formula; space group; functional; remark; energy of formation [eV per atom]
rhombohedral SnBiSbSe4; R3m; LDA; doubtful: it includes the strain energy of another functional's geometry; -0.29
tetragonal Zn4SeTe3; P-4m2; rVV10; doubtful: it includes the strain energy of another functional's geometry; -0.45
orthorhombic Ti4Si3Ge; Fmmm; GGA-PBEsol; -; -0.59
orthorhombic Fe2Ge3Si; Fmm2; PET-OMat-S (machine-learned potential); -; -0.08